Simulation summary

| compound | space group | theory | result |
|---|---|---|---|
| Li2HgMnBr6 | R3 | r2SCAN+U+rVV10 | net magnetic moment μ 0.00 μ_B/atom |
| Hf2CoAl8 | P4/mmm | r2SCAN meta-GGA | shortest Co–Al bond length 2.41 Å; first-neighbor distance r(Al–Al) 2.57 Å; shortest Hf–Al bond length 2.87 Å |